{"compound": "Cu3AsSe4", "space_group": "P-43m", "method": "r²SCAN", "remark": "metallic, and in good metals electrons carry most of the heat", "electronic thermal conductivity by Wiedemann Franz at 300 K [W/(m K)]": 16, "bulk over shear modulus": 3.18, "longitudinal sound speed [km/s]": 4.16, "transverse sound speed [km/s]": 1.96, "mean sound speed [km/s]": 2.20, "Debye temperature [K]": 236, "minimum lattice thermal conductivity [W/(m K)]": 0.58, "experiment": "Cu3AsSe4 (I-42m): longitudinal speed of sound = 3.5 km/s (298 K, ultrasound), transverse speed of sound = 2.1 km/s (298 K, ultrasound); Cu3AsSe4 (sphalerite, F-43m): Debye temperature = 169 K"}
{"compound": "Si3CCl8", "space_group": "P-1", "method": "r2SCAN+rVV10", "electrons per atom (filled shells, Si 3p)": 2.0, "electrons per atom (filled shells, C 2p)": 3.8, "band centre from the valence band top (filled shells, C 2p) [eV]": -2.82, "electrons per atom (filled shells, Cl 3p)": 5.3, "band centre from the valence band top (filled shells, Cl 3p) [eV]": -1.76}
{"compound": "Cs6AuH2Br3", "space_group": "C2/m", "method": "r2SCAN+rVV10", "energy above hull [meV/atom]": 62, "cohesive energy [eV/atom]": 2.59, "density [g/cm³]": 4.08, "formation energy with spin-orbit coupling [eV/atom]": -1.110}
{"compound": "C13H14BN3O", "space_group": "P1", "method": "r2SCAN+rVV10", "energy above hull [meV/atom]": 272, "cohesive energy [eV/atom]": 4.97, "density [g/cm³]": 1.29}
{"compound": "Ir2Pt", "space_group": "I4/mmm", "method": "r²SCAN", "unscreened plasma energy of free electrons [eV]": 8.19, "least unscreened plasma energy over polarisations [eV]": 7.57, "plasmonic quality −ε1/ε2 at 633 nm": 0.86, "sunlight absorbed by an opaque piece [%]": 20, "daylight through a 10 nm film [%]": 11, "width of hyperbolic range [eV]": 0.00}
{"compound": "Sr2MgPt4Sn3", "space_group": "P-4m2", "method": "r²SCAN", "reflectance (450 nm) [%]": 43, "reflectance (550 nm) [%]": 57, "reflectance (633 nm) [%]": 55, "reflectance (650 nm) [%]": 58}
{"compound": "Y2CoGe", "space_group": "Amm2", "method": "r²SCAN", "net moment [μB/atom]": 0.23}
{"compound": "ScCrZn4", "space_group": "F-43m", "method": "r²SCAN", "unscreened plasma energy of free electrons [eV]": 3.00, "lowest plasmon [eV]": 13.67, "sunlight absorbed by an opaque piece [%]": 44, "daylight through a 10 nm film [%]": 19, "mean interband ε2 from 800 to 2500 nm": 26}
{"compound": "Pd6SnBi", "space_group": "P4/mmm", "method": "r²SCAN", "energy of formation [eV/atom]": -0.36}
{"compound": "CmOBr", "space_group": "P4/nmm", "method": "r2SCAN+rVV10 shifted to the HSE06 gap", "onset of direct absorption at 1 per μm [eV]": 5.35, "theoretical onset above band gap [eV]": 0.11, "onset of direct absorption at 10 per μm [eV]": 5.64, "direct absorption at 589 nm [per μm]": 0.00, "efficiency of an ideal solar cell 0.5 μm thick by direct absorption [%]": 0.0}
{"compound": "Mg2RhAu5", "space_group": "Pbam", "method": "r²SCAN", "mean interband ε2 from 800 to 2500 nm": 54}
{"compound": "Rb2BaU2O7", "space_group": "I4/mmm", "method": "r2SCAN+U shifted to the HSE06 gap", "refractive index at long wavelengths": 1.91, "electronic permittivity": 3.66, "refractive index at 589 nm": 1.95, "birefringence at long wavelengths": 0.056, "birefringence at 589 nm": 0.056, "Abbe number": 33}